First-principles data

Calculations on Fe3B2 in P4/mbm with r²SCAN yield a density of 7.11 g/cm³, an energy above competing phases of -2 meV/atom, a cohesive energy of 5.53 eV/atom and a states at Fermi level of 0.43 per eV per atom.
With r²SCAN+U+rVV10, we obtain for NiFe2Cl6 in P-3m1 a density of 3.37 g/cm³ and an energy above competing phases of 2 meV/atom.
With r²SCAN, we obtain for CaMo2Al20 in Fd-3m, no. 227 a density of 3.35 g/cm³, a cohesive energy of 3.87 eV/atom and a states at Fermi level of 0.393 per eV per atom.
With r²SCAN+U, we obtain for AuHfTiO5 in Pmmn, no. 59 a density of 9.01 g/cm³ and an energy above competing phases of 177 meV/atom.